Formula & Space group & System & Method & Remark & Result \\
\hline
CsRbLi4Sb2 & No. 25 & neutral Rb self-interstitial, 32 atoms/cell & r²SCAN & doubtful & total magnetization of the cell 0.000 μB; maximum local spin moment 0.000 μB \\
Zn2CrAl3O8 & No. 166 & Mn-on-Cr substitution, 1 out of 4 & GGA-PBEsol & - & total magnetization of the cell 13 μB; maximum local spin moment 3.353 μB \\
YAl & Pm-3m & (110) surface, 10.1 Å film & DFT-LDA & doubtful: it includes the strain energy of another functional's geometry & E_surf 1.3 J/m2 \\
MgNi2H3 (110) & No. 64 & film 6.0 angstroms in thickness & HSE & - & theoretical band-gap energy 0.0 eV \\